DFT results

FeIr$_{2}$Cd$_{3}$ in P4/mmm
functional: PBEsol
remark: not the ground state
lowest zone-center optical phonon frequency (negative if imaginary): 79.47 cm-1

RuCuAl2 in Fm-3m
functional: r2SCAN
a-axis length: 5.935 Å
density: 6.945 g/cm^3
average nearest-neighbor distance: 2.570 Å

AuAg2Sn in P4/mmm
functional: HSE06
remark: without LO-TO splitting
top zone-centre optical mode: 137 cm-1

PbSi$_{5}$C$_{6}$ in P$\bar{4}$m2
functional: GFN1-xTB (tight binding)
remark: without LO-TO splitting
top zone-centre optical mode: 741 cm-1

Mg$_{2}$NiAg in Fm$\bar{3}$m
functional: EAM (force field)
atomic volume: 18 Å³ per atom

Y2AuAg in Amm2
functional: LDA
DOS near E$_{F}$ (about ±0.2 eV): 0.798 states/eV per atom
Fermi velocity averaged over the Fermi surface: 3.461 10⁵ m/s

Rh2Sn3Pb in Fmm2, at 6 GPa
functional: r2SCAN
longest Sn–X distance (X = first-shell neighbor): 3.557 Å
relative change in volume ΔV/V$_{0}$: -4.588 %

SrCa$_{2}$Sb$_{2}$ in P$\bar{3}$m1
functional: rMGGAC
remark: doubtful: the run may have ended in a false, metastable or unconverged electronic or spin state
calculated VBM–CBM gap: 1.8 eV

KMg$_{4}$Sb$_{3}$ in P4/mmm
functional: PBEsol
remark: without LO-TO splitting
top zone-centre optical mode: 274 cm-1

Pb$_{3}$SnSe$_{4}$ in R$\bar{3}$m, -3% biaxial strain in the (0001) plane
functional: GFN1-xTB (tight binding)
total energy per atom referenced to zero strain: 11.96 meV/atom
average in-plane stress (σ$_{xx}$ + σ$_{yy}$)/2 (tensile > 0): -2.428 GPa

SrAu$_{2}$Al$_{2}$ in I4/mmm
functional: WC
formation energy from the elements: -0.7 eV per atom

Sr3Mg2As4 in C2/m
functional: r2SCAN
Sr–neighbour distance averaged over the 6 closest atoms: 3.252 Å

CdGeSe2 in P4/mmm
functional: r2SCAN
DOS near E$_{F}$ (about ±0.2 eV): 0.069 states/eV per atom

La$_{2}$YC$_{3}$O$_{9}$F$_{3}$ in Amm2
functional: r²SCAN+D3(BJ)-ATM
remark: doubtful
hole effective mass (harmonic mean over directions): 2.488 m₀

LaNiZnGa2 in I-4m2
functional: PBEsol+SOC
DOS near E$_{F}$ (about ±0.2 eV): 0.785 states/eV per atom

YTaB$_{4}$ in P6/mmm
functional: LDA
atomic volume: 10 Å³ per atom

Mg$_{2}$HfZrPt$_{4}$ in P4/mmm
functional: PBEsol
formation energy from the elements: -1.0 eV per atom

Hf$_{2}$RuRh in Fm$\bar{3}$m
functional: PBEsol
VRH Poisson's ratio: 0.385
speed of sound (longitudinal, polycrystalline): 4.415 km s⁻¹
shear sound speed (polycrystalline): 1.908 km s⁻¹
Debye temperature from elastic wave velocities: 251.7 K

La$_{2}$Tl$_{2}$SSe$_{3}$ in P3m1
functional: r2SCAN
formation energy from the elements: -1.7 eV per atom

Si$_{3}$Ge$_{2}$Sn in P3m1, -0.8% uniaxial strain along [0001]
functional: HSE06
a-axis length: 4.026 Å
c-axis lattice parameter: 9.840 Å
density: 4.186 g/cm^3
average nearest-neighbor distance: 2.420 Å
shortest Si–X distance (X in the first shell): 2.372 Å
longest Si–X distance (X = first-shell neighbor): 2.581 Å

KAuSe$_{2}$O$_{8}$ in P$\bar{1}$
functional: r²SCAN+D3(BJ)-ATM
remark: doubtful
effective mass of electrons: 5.37 m₀

Ca$_{6}$MgCd$_{3}$InGa in I4mm
functional: PBEsol+D3(BJ)
DOS near E$_{F}$ (about ±0.4 eV): 0.625 states/eV per atom

ZnAlBSe$_{4}$ in I$\bar{4}$, on the lattice of ZnAlBS4
functional: r2SCAN
lowest zone-center optical phonon frequency (negative if imaginary): 92.55 cm-1
mean electronic dielectric constant ε$_{∞}$: 6.614
polarization-averaged long-wavelength refractive index: 2.572
optical anisotropy Δn (n$_{e}$ − n$_{o}$): -0.043

V$_{5}$Mo in Cmmm
functional: PBEsol
DOS near E$_{F}$ (about ±0.2 eV): 1.397 states/eV per atom